Simulation summary

With HSE06, we obtain for Ba3SrO4 (Cmmm) an E_form of -2.64 eV/atom.
Calculations on Cu2O4Si (I-42d) (ε_biax = +0.8% in the (001) plane) with LDA+U yield a net magnetization of 0.29 μB per atom.
With r2SCAN, we obtain for Cd2MgO3 (Immm) an E_form of -1.78 eV/atom.
With r2SCAN, we obtain for Cu2Ga2Ge (P-3m1) a ρ0λ along c of 9.114 10⁻¹⁶ Ω m².
With PBEsol, we obtain for Al6PAs5 (P3m1) an E_form of -0.45 eV/atom.
Calculations on O8TiZr3 (P-43m) (ε_biax = +1.6% in the (001) plane) with PBEsol yield a strain energy of 7.092 meV atom⁻¹ and an average of the two in-plane principal stresses (tension taken as positive) of 6.433 GPa.
Calculations on AsBaLuO6Sr (F-43m) with BLYP yield a K0 of 132 GPa.
Calculations on AsCaGaO (P63mc) (lattice fixed to that of CaAlAsO) with PBEsol yield a lowest Γ-point phonon frequency excluding acoustic modes (imaginary reported as negative) of 59.31 1/cm.
Calculations on Mo4W5 (I4/mmm) (external pressure of 10 GPa) with EAM (force field) yield a lowest Γ-point phonon frequency excluding acoustic modes (imaginary reported as negative) of 117.6 1/cm.
With HSE06, we obtain for Hg2Mg3Se5 (I-4m2) a calculated smallest valence-to-conduction band gap at the same k-point of 1.421 eV.
Calculations on LaRuZn (P-6m2) with PBEsol yield a ρ0λ along c of 17.43 10⁻¹⁶ Ω m².
With PBEsol, we obtain for N4Zr3 (R-3m) a lowest Γ-point phonon frequency excluding acoustic modes (imaginary reported as negative) of 89.43 1/cm.
Calculations on Li5CuO4 (C2/m) (-1.5% biaxial strain in the (100) plane) with PBEsol+U yield a calculated smallest valence-to-conduction band gap at the same k-point of 1.318 eV.
Calculations on Al4NiPt2Ru (Cmmm) with PBEsol (remark: without LO-TO splitting) yield a highest-frequency Γ mode without LO–TO splitting of 405 1/cm.
Calculations on CuCd2GaO4 (I-42m) with MACE-MPA-0 (machine-learned potential) yield an atomic volume of 14.4 A^3/atom.
Calculations on Bi2CoO6 (P-31m) (+2.4% uniaxial deformation along [0001], cell otherwise fixed) with r2SCAN (remark: without LO-TO splitting) yield a highest-frequency Γ mode without LO–TO splitting of 506 1/cm.
With MACE-MPA-0 (machine-learned potential), we obtain for AgNiSrZn2 (Cmcm) a G_Hill of 16.46 GPa, a Young's modulus E in the Hill approximation of 44.46 GPa, a Poisson's ratio νH in the Hill approximation of 0.350, a longitudinal wave velocity of the polycrystalline aggregate of 3.382 km/s, an aggregate shear-wave velocity VS of 1.623 km/s and an elastic-constant Debye temperature TD of 198.6 K.
Calculations on BrF2Na (P63/mmc) with r2SCAN yield an effective mass of electrons of 0.84 m_0.
Calculations on La3ZnIn2 (P4/mmm) (+0.75% biaxial strain in the (001) plane) with PBEsol (remark: without LO-TO splitting) yield a highest-frequency Γ mode without LO–TO splitting of 117 1/cm.
Calculations on Ge3N4Si (Pm) with r2SCAN yield an average bond length from Si to its 3 closest atoms of 1.745 Å and an average bond length from Ge to its 3 closest atoms of 1.849 Å.
With HSE06, we obtain for AgPtY2 (Amm2) an atomic volume of 23.4 A^3/atom.
With PBEsol, we obtain for yavapaiite-type BaGeO8P2 a lowest Γ-point phonon frequency excluding acoustic modes (imaginary reported as negative) of 70.66 1/cm, an average κL at room temperature of 2.688 W/m·K and an isotropic average of the lattice thermal conductivity tensor at room temperature in the absence of isotopic disorder of 2.701 W/m·K.
With r2SCAN, we obtain for BaO6P2 (P-31m) (lattice fixed to that of RaP2O6) a static dielectric constant ε0 of 11.1.
Calculations on GaN4Sc2Y (Cmmm) (ε_biax = -0.8% in the (001) plane) with r2SCAN yield an a of 6.287 Å, a b lattice parameter of 9.204 Å, a cell parameter along the c axis of 3.220 Å, a crystallographic density Dx of 5.428 g cm⁻³, an average nearest-neighbor distance of 2.229 Å and a shortest bond length from Ga to its first coordination sphere of 2.168 Å.